{"compound": "α-aluminum(III) oxide", "space_group": "#167", "system": "Ta_i defect, total spin moment of 1 μB in the 0 charge state and 2 μB in the -1 charge state, with a metastable structure in the 0 charge state", "method": "DFT (r2SCAN)", "remark": "one charge is never the lowest (negative U); the spin is unsure; one vibration describes it poorly; from an extrapolated curve; such barriers missed their lab check, and real ones can be far lower", "classical capture barrier from the configuration-coordinate curves (electron capture at charge 0) [eV]": 0.57, "Marcus capture barrier (electron capture at charge 0) [eV]": 0.31, "Marcus capture barrier (hole capture at charge -1) [eV]": 2.05}
{"compound": "zinc blende gallium monoarsenide", "system": "Au_Ga defect, total magnetic moment 2 μB for q = 0 and 1 μB for q = -1", "method": "HISS", "remark": "the spin is unsure; from an extrapolated curve; such barriers missed their lab check, and real ones can be far lower", "classical capture barrier from the configuration-coordinate curves (electron capture at charge 0) [eV]": 2.01, "classical capture barrier from the configuration-coordinate curves (hole capture at charge -1) [eV]": 0.25}
{"compound": "rutile titanium(IV) oxide", "system": "Tc_Ti defect, total magnetic moment 2 μB for q = +1 and 3 μB for q = 0", "method": "DD-r2SCAN", "remark": "depends on the cell's size; from an extrapolated curve; such barriers missed their lab check, and real ones can be far lower", "classical capture barrier from the configuration-coordinate curves (electron capture at charge +1) [eV]": 0.34}
{"compound": "bixbyite diindium trioxide", "system": "(Sn_In + V_In) complex, at In sites with 6 O neighbors (average 2.18 Å) and 6 O neighbors (average 2.19 Å), spin moment 1 μB in the -1 charge state and 0 μB in the -2 charge state, with the -2 charge state in a metastable structure", "method": "DD-r2SCAN", "remark": "one charge is never the lowest (negative U); such barriers missed their lab check, and real ones can be far lower", "classical capture barrier from the configuration-coordinate curves (electron capture at charge -1) [eV]": 0.00, "Marcus capture barrier (electron capture at charge -1) [eV]": 0.01}
{"compound": "sinoite (disilicon dinitride oxide)", "system": "N_O defect, total magnetic moment 1 μB for q = 0 and 0 μB for q = -1", "method": "DFT (r2SCAN)", "remark": "from an extrapolated curve; such barriers missed their lab check, and real ones can be far lower", "classical capture barrier from the configuration-coordinate curves (hole capture at charge -1) [eV]": 0.13}
{"compound": "hexagonal lanthanum sesquioxide", "space_group": "#164", "system": "vanadium substituting for lanthanum, total magnetic moment 0 μB for q = +2 and 1 μB for q = +1", "method": "HISS", "remark": "from an extrapolated curve; such barriers missed their lab check, and real ones can be far lower", "classical capture barrier from the configuration-coordinate curves (electron capture at charge +2) [eV]": 0.58}
{"compound": "diamond cubic elemental silicon", "system": "(Sn_Si + N_i) complex, total spin moment of 1 μB in the 0 charge state and 0 μB in the -1 charge state, with a metastable structure in the 0 charge state", "method": "HISS", "remark": "such barriers missed their lab check, and real ones can be far lower", "classical capture barrier from the configuration-coordinate curves (electron capture at charge 0) [eV]": 0.03, "Marcus capture barrier (electron capture at charge 0) [eV]": 0.03, "Marcus capture barrier (hole capture at charge -1) [eV]": 1.28}
{"compound": "wurtzite aluminium nitride", "system": "C_Al defect, total magnetic moment 1 μB for q = +2 and 0 μB for q = +1", "method": "hybrid DFT (HSE06)", "remark": "one vibration describes it poorly; such barriers missed their lab check, and real ones can be far lower", "classical capture barrier from the configuration-coordinate curves (hole capture at charge +1) [eV]": 0.67}
{"compound": "monoclinic gallium sesquioxide", "system": "(Fe_Ga + H_i) complex, Ga site with O coordination number 6 and average bond distance 2.00 Å, supercell moment 5 μB for charge +1, 4 μB for charge 0, metastable atomic arrangement for charge +1", "method": "hybrid DFT (HSE06)", "remark": "the host also self-traps holes; such barriers missed their lab check, and real ones can be far lower", "classical capture barrier from the configuration-coordinate curves (hole capture at charge 0) [eV]": 1.24, "Marcus capture barrier (hole capture at charge 0) [eV]": 1.07}
{"compound": "C", "space_group": "Fd-3m", "system": "Se on C's site, net spin 1 μB at charge -1 and 0 μB at charge -2, in a metastable form at charge -1", "method": "HISS", "remark": "such barriers missed their lab check, and real ones can be far lower", "classical capture barrier from the configuration-coordinate curves (electron capture at charge -1) [eV]": 0.05, "Marcus capture barrier (electron capture at charge -1) [eV]": 0.02}
{"compound": "monoclinic zirconium(IV) oxide", "space_group": "#14", "system": "Ti_Zr defect, total magnetic moment 2 μB for q = +2 and 1 μB for q = +1", "method": "HISS", "remark": "the same atoms are lower as another defect; the host also self-traps holes; from an extrapolated curve; such barriers missed their lab check, and real ones can be far lower", "classical capture barrier from the configuration-coordinate curves (hole capture at charge +1) [eV]": 0.07, "Marcus capture barrier (hole capture at charge +1) [eV]": 0.07}
{"compound": "α-gallium mononitride", "system": "(In_Ga + V_Ga) complex, total magnetic moment 1 μB for q = -2 and 0 μB for q = -3", "method": "DD-r2SCAN", "remark": "such barriers missed their lab check, and real ones can be far lower", "classical capture barrier from the configuration-coordinate curves (electron capture at charge -2) [eV]": 0.09, "Marcus capture barrier (electron capture at charge -2) [eV]": 0.12, "Marcus capture barrier (hole capture at charge -3) [eV]": 1.55}